Relaxed structures from a DFT study of a free-standing (100) film of 8 cation layers cut from tetragonal (P42/nmc) Hf0.5Zr0.5O2; indexed on a 3.6 × 3.6 × 5.2 Å cell, Hf and Zr in alternate planes, with 1 × (O added as a peroxide) on each face per 37 Å² cell

They can include metastable forms, forms that only their symmetry keeps from distorting, and reference structures, such as a clean host or a free molecule. Many lattices were held, and may come from another functional. Learned potentials proposed many of the starting structures, and made any amorphous part.

A film (8 Hf, 34 O and 8 Zr atoms), relaxed in r2SCAN+rVV10:
50
Lattice="5.1805 0 0 0 7.1601 0 0 0 27.7" pbc="T T F"
O 3.202 4.645 6.994
O 3.198 6.114 6.991
O 0.281 1.759 7.314
O 2.757 1.765 7.435
O 0.662 5.376 7.468
Hf 1.456 0.097 7.72
Zr 1.448 3.459 7.692
Zr 4.147 5.366 8.841
Hf 4.089 1.775 8.94
O 5.173 3.536 9.131
O 0.019 0.025 9.172
O 2.656 3.596 9.304
O 2.679 7.116 9.305
O 3.694 1.798 11.03
O 3.698 5.336 10.992
O 1.19 1.798 11.162
O 1.16 5.34 11.155
Hf 2.213 3.585 11.356
Zr 2.188 7.132 11.356
Zr 4.915 1.788 12.69
Hf 4.876 5.351 12.666
O 0.774 3.586 12.914
O 0.725 7.133 12.874
O 3.442 3.597 12.968
O 3.406 7.116 12.974
O 4.311 1.748 14.74
O 4.344 5.39 14.733
O 1.799 1.759 14.795
O 1.844 5.372 14.834
Zr 2.836 3.558 15.019
Hf 2.875 7.154 15.041
Hf 0.358 1.761 16.352
Zr 0.381 5.373 16.352
O 1.379 3.548 16.544
O 1.41 0.005 16.555
O 4.053 0.009 16.715
O 4.055 3.548 16.676
O 5.09 1.754 18.401
O 5.067 5.387 18.401
O 2.546 5.32 18.533
O 2.573 1.812 18.572
Hf 3.659 3.572 18.766
Zr 3.596 7.141 18.861
Zr 1.119 1.888 20.013
Hf 1.109 5.249 19.985
O 1.901 7.131 20.234
O 4.989 3.581 20.275
O 2.286 3.588 20.39
O 4.542 0.702 20.706
O 4.545 6.394 20.709

A film (8 Hf, 34 O and 8 Zr atoms), relaxed in r2SCAN+rVV10:
50
Lattice="5.1805 0 0 0 7.1601 0 0 0 27.7" pbc="T T F"
O 3.188 4.69 6.99
O 3.185 6.158 6.984
O 0.268 1.804 7.308
O 2.745 1.809 7.428
O 0.649 5.42 7.463
Hf 1.444 0.141 7.714
Zr 1.436 3.504 7.688
Zr 4.136 5.41 8.835
Hf 4.077 1.819 8.932
O 5.161 3.58 9.127
O 0.007 0.07 9.165
O 2.667 0 9.299
O 2.646 3.639 9.3
O 3.687 1.841 11.024
O 3.692 5.38 10.986
O 1.156 5.384 11.148
O 1.185 1.841 11.155
Zr 2.185 0.016 11.352
Hf 2.209 3.629 11.352
Zr 4.911 1.831 12.68
Hf 4.873 5.395 12.659
O 0.724 0.017 12.868
O 0.769 3.629 12.906
O 3.439 3.641 12.963
O 3.406 7.159 12.97
O 4.323 1.79 14.736
O 4.355 5.433 14.73
O 1.812 1.802 14.794
O 1.856 5.414 14.831
Hf 2.888 0.036 15.041
Zr 2.85 3.6 15.02
Hf 0.372 1.802 16.348
Zr 0.395 5.415 16.348
O 1.396 3.59 16.545
O 1.425 0.047 16.552
O 4.07 0.051 16.713
O 4.074 3.589 16.675
O 5.114 1.792 18.4
O 5.092 5.431 18.401
O 2.572 5.361 18.535
O 2.599 1.85 18.573
Hf 3.683 3.611 18.767
Zr 3.624 0.02 18.865
Zr 1.143 1.927 20.012
Hf 1.135 5.289 19.986
O 1.929 0.01 20.237
O 5.015 3.621 20.271
O 2.311 3.627 20.391
O 4.571 0.741 20.71
O 4.574 6.433 20.716

A film (8 Hf, 34 O and 8 Zr atoms), relaxed in r2SCAN+rVV10:
50
Lattice="5.1805 0 0 0 7.1601 0 0 0 27.7" pbc="T T F"
O 3.193 1.026 6.975
O 3.194 2.498 6.984
O 0.298 5.386 7.309
O 0.638 1.77 7.439
O 2.76 5.379 7.45
Zr 1.446 3.668 7.687
Hf 1.454 7.064 7.711
Hf 4.127 1.779 8.825
Zr 4.104 5.372 8.937
O 5.166 3.578 9.12
O 0.013 7.154 9.159
O 2.671 0.084 9.297
O 2.651 3.498 9.297
O 3.734 1.809 10.978
O 3.661 5.351 11.03
O 1.15 5.346 11.117
O 1.203 1.802 11.183
Zr 2.188 7.153 11.35
Hf 2.214 3.577 11.35
Zr 4.9 1.797 12.665
Hf 4.89 5.353 12.672
O 0.775 3.599 12.899
O 0.727 7.133 12.87
O 3.443 3.582 12.96
O 3.409 7.154 12.973
O 4.324 1.782 14.74
O 4.357 5.371 14.727
O 1.811 1.765 14.801
O 1.859 5.392 14.83
Hf 2.877 0.012 15.028
Zr 2.866 3.568 15.035
Hf 0.372 1.788 16.349
Zr 0.399 5.371 16.35
O 1.383 3.563 16.516
O 1.436 0.018 16.583
O 4.106 0.013 16.67
O 4.032 3.555 16.722
O 5.115 1.867 18.402
O 5.095 5.28 18.403
O 2.572 5.371 18.541
O 2.599 1.786 18.58
Zr 3.661 7.153 18.762
Hf 3.639 3.585 18.874
Zr 1.139 1.696 20.013
Hf 1.131 5.46 19.989
O 5.006 7.145 20.249
O 1.947 3.595 20.261
O 2.287 7.138 20.391
O 4.572 2.866 20.716
O 4.573 4.338 20.725

A film (8 Hf, 34 O and 8 Zr atoms), relaxed in r2SCAN+rVV10:
50
Lattice="5.1805 0 0 0 7.1601 0 0 0 28" pbc="T T F"
O 3.414 1.623 7.008
O 0.86 4.532 7.113
O 0.866 5.997 7.096
Zr 2.563 3.273 7.767
O 3.39 5.285 7.774
Hf 2.517 0.03 7.852
O 1.149 1.688 7.91
Zr 5.108 5.241 8.984
O 3.974 3.189 9.254
O 3.939 0.163 9.399
O 1.397 3.734 9.596
O 1.33 6.791 9.561
Hf 0.235 1.679 9.664
O 4.296 5.122 10.943
O 1.804 1.651 10.956
Hf 2.814 3.524 11.229
Zr 2.862 7.084 11.303
O 4.262 1.918 11.461
O 1.878 5.366 11.723
O 4.26 6.944 12.84
O 1.395 3.279 12.857
Hf 0.211 5.262 12.862
O 1.588 0.25 13.241
O 3.959 3.769 13.204
Zr 0.056 1.687 13.282
Zr 2.526 3.687 14.718
O 3.805 1.605 14.796
O 0.996 5.125 14.759
Hf 2.372 0.111 15.137
O 1.188 2.095 15.143
O 3.504 5.59 15.16
O 0.705 0.008 16.277
O 3.502 3.456 16.539
Zr 4.901 5.451 16.697
Hf 4.95 1.85 16.771
O 0.779 3.723 17.044
O 3.468 0.252 17.057
Hf 2.348 3.694 18.336
O 1.187 1.64 18.403
O 1.254 5.743 18.439
O 3.825 5.211 18.601
O 3.791 2.185 18.746
Zr 2.656 0.132 19.016
O 1.435 3.685 20.09
Hf 0.066 5.343 20.148
O 4.374 0.088 20.227
Zr 0.021 2.1 20.233
O 1.724 0.842 20.887
O 1.718 6.537 20.904
O 4.351 3.75 20.992

A film (8 Hf, 34 O and 8 Zr atoms), relaxed in r2SCAN+rVV10:
50
Lattice="5.1805 0 0 0 7.1601 0 0 0 27.2" pbc="T T F"
O 2.698 1.799 7.008
O 0.256 1.059 7.22
O 0.245 2.528 7.213
O 0.947 5.41 7.192
O 3.416 5.396 7.334
Zr 2.196 3.652 7.532
Hf 2.191 7.107 7.563
Zr 4.835 5.388 8.814
O 3.6 0.152 9.074
O 3.606 3.465 9.098
Hf 5.09 1.804 9.201
O 1.04 3.754 9.258
O 1.043 7.02 9.28
O 1.441 1.83 10.768
O 4.168 5.403 10.831
O 4.019 1.789 11
Hf 2.574 3.582 10.982
Zr 2.543 7.151 10.996
O 1.649 5.347 11.262
O 1.042 0.083 12.656
O 3.651 3.659 12.716
Hf 0.006 5.366 12.664
Zr 5.143 1.816 12.754
O 1.066 3.518 12.797
O 3.666 7.099 12.767
O 4.099 1.858 14.523
O 4.117 5.321 14.529
O 1.518 5.475 14.49
Hf 2.647 7.146 14.525
O 1.53 1.678 14.609
Zr 2.581 3.593 14.599
O 0.913 3.589 15.973
O 3.754 0.03 16.266
Hf 0.045 1.79 16.286
Zr 0.017 5.361 16.27
O 3.587 3.577 16.446
O 1.139 7.152 16.541
O 1.543 1.989 17.992
O 1.558 5.17 18.003
Zr 2.683 0.003 18.089
O 4.162 1.704 18.177
O 4.164 5.466 18.181
Hf 2.943 3.582 18.453
Zr 0.388 1.865 19.731
Hf 0.407 5.279 19.699
O 4.35 3.598 19.948
O 2.333 0.729 20.073
O 1.654 3.588 20.083
O 2.332 6.423 20.072
O 5.064 7.15 20.192
